Computed values

PbMgSeTe (R3m)
functional: DFT-PBEsol
atomic volume: 26.9 Å^3/atom

Ge2SiC (P-4m2), +1.5% biaxial strain in the (001) plane
functional: DFT-PBE
atomic volume: 17.3 Å^3/atom